Calculated properties

Task: estimate the PBE+rVV10L result for Al4Zr3C6 [R-3m] (remark: doubtful: it includes the strain energy of another functional's geometry).
Answer: formation energy from the elements -0.51 eV/atom